DFT results

We ran r2SCAN meta-GGA on BaSrHg4 (P6/mmm) and found that its quadrupole coupling size (Hg) is 320 MHz and its highest NQR line (Hg) is 160 MHz.
We ran r2SCAN with HSE06 band edges on Ni on Hf's site in tetragonal SrHfO3 (I4/mcm) (remark: further charges may be stable; The perfect crystal gains by a distortion that a defect or a carrier set off in another calculation, so it is probably unstable at 0 K, and these numbers are for the undistorted form) and found that its transition level below conduction band (-2/-3) is 0.03 eV.
We ran r2SCAN meta-GGA on Sr2CoFeO6 (Cmmm) and found that its Curie temperature is 591 K, its mean field temperature is 1020 K and its Curie Weiss temperature is 1010 K.
We ran r2SCAN+U on tetragonal As2Eu4O (I4/mmm, No. 139) and found that its Curie Weiss temperature is 87 K.
When tetragonal Pt6SnV (P4/mmm, No. 123) is calculated with r2SCAN + SOC, the magnetic anisotropy constant is 1.13 MJ/m³ and the magnetic anisotropy energy is 0.88 meV per magnetic atom.
When Cmc21 Bi2SiO5(110) on Pm-3m SrTiO3(110) is calculated with r2SCAN+rVV10 with HSE06 band edges (remark: this method missed its lab check), the valence offset (film less substrate) is 0.05 eV and the conduction offset (film less substrate) is 0.37 eV.
We ran r2SCAN + SOC on orthorhombic NbRu5V6 (Cmmm, No. 65) and found that its magnetic anisotropy constant is 0.045 MJ/m³ and its magnetic anisotropy energy is 0.0076 meV per magnetic atom.
We ran HSE06 + SOC on p-type conduction in orthorhombic Bi2Ca2Mg (Cmc21, No. 36) and found that its Seebeck coefficient at 900 K (doping 1e+18 per cm³) is 0 μV/K.
When hexagonal Au3Cu3Ga (P63/m, No. 176) is calculated with r2SCAN meta-GGA, the quadrupole coupling size (Au) is 51.8 MHz and the highest NQR line (Au) is 28.8 MHz.
When IrMoTe4 (P1) is calculated with r2SCAN+rVV10, the volume is 26.3 Å³/atom.
When a BiOBr/SnSe2 van der Waals heterostructure is calculated with HSE06 with a spin-orbit shift, the calculated lower sheet's gap is 1.452 eV and the calculated upper sheet's gap is 3.008 eV.
We ran r2SCAN meta-GGA on HfTa(PO4)3 (R3c) (at 300 K) and found that its lattice thermal conductivity within one 100 nm grain (a) is 1.4 W/(m K), its lattice thermal conductivity within one 100 nm grain (b) is 1.4 W/(m K) and its lattice thermal conductivity within one 100 nm grain (c) is 1.2 W/(m K).
We ran r2SCAN shifted to the HSE06 gap on trigonal Li2S3SeV2 (P3m1, No. 156) and found that its refractive index at 589 nm (across c) is 2.96 and its refractive index at 589 nm (along c) is 2.90.
When Hf3Zr3MnSb2 (P-62m) is calculated with r2SCAN + SOC, the orbital moments (spins along c, Zr) is -0.011 μB, the orbital moments (spins along c, Mn) is -0.005 μB, the orbital moments (spins along [210], Hf) is -0.006 μB, the orbital moments (spins along [210], Zr) is -0.007 μB and the orbital moments (spins along [210], Mn) is -0.009 μB.
When cubic Cl6Cs2Re (Fm-3m, No. 225) is calculated with r2SCAN + SOC, the orbital moments (spins along c, Re) is -0.111 μB, the orbital moments (spins along c, Cl) is 0.010 μB, the orbital moments (spins along [110], Re) is -0.114 μB and the orbital moments (spins along [110], Cl) is 0.010 μB.
We ran r2SCAN+rVV10 shifted to the HSE06 gap on C21H15NS2 (P-1) and found that its Abbe number is 5.4.
When Zn-site Al in inverse spinel O4SnZn2 (Imma, No. 74) (site 4c at 0.25 0.25 0.25, in the growth that favours it most) is calculated with r2SCAN with HSE06 band edges (remark: further charges may be stable), the formation energy with Fermi level at valence band top (charge 0) is 0.55 eV.
We ran r2SCAN + SOC on tetragonal Co2FeNNi (P4/mmm, No. 123) and found that its orbital moments (spins along c, Fe) is 0.058 μB, its orbital moments (spins along c, Co) is 0.041 μB and its orbital moments (spins along a, Fe) is 0.041 μB.
We ran r2SCAN meta-GGA on orthorhombic La2Rh3Sn5 (Ibam, No. 72) and found that its Neel temperature is 32 K.
When the 189Os Mössbauer spectrum of Sc3OsZn2 (Cmmm) is calculated with r2SCAN meta-GGA, the quadrupole coupling (Os) is -9.58 mm/s, the field gradient Vzz (Os) is -13.4 ×10²¹ V/m² and the field gradient's asymmetry (Os) is 0.87.
We ran DD-RSH-CAM on Ge-site vanadium in orthorhombic GeLaSe4Tl (Pbca, No. 61) and found that its transition level above valence band (+1/0) is 0.14 eV, its transition level below conduction band (+1/0) is 2.07 eV, its transition level above valence band (0/-1) is 0.50 eV and its transition level below conduction band (0/-1) is 1.71 eV.
When Zr6MnSe2 (P-62m) is calculated with r2SCAN meta-GGA, the universal anisotropy index is 0.24.
When a-Si:H (12 at.% H, mass density 2.167 g cm⁻³) is calculated with r2SCAN meta-GGA (remark: a learned potential made the glass; this method missed its lab check), the static dielectric constant is 16.158.
When Mn3Ni9Ga3Al (Pm-3m) is calculated with r2SCAN meta-GGA (remark: elastically unstable), the elastic constant (C11) is 88.9 GPa.